Calculated properties

r2SCAN run on Si (P63/mmc), hexagonal-diamond structure, in shear on (10-10) along [-12-10], other stresses relaxed finished: separation of the neighboring silicon atoms pulled apart most when sheared to 17.5% strain = 2.408 angstrom, separation of the neighboring silicon atoms pulled apart most when sheared to 21% strain = 2.413 angstrom, separation of the neighboring silicon atoms pulled apart most when sheared to 24.5% strain = 2.416 angstrom, separation of the neighboring silicon atoms pulled apart most when sheared to 28% strain = 2.418 angstrom, separation of the neighboring silicon atoms pulled apart most when sheared to 31.5% strain = 2.414 angstrom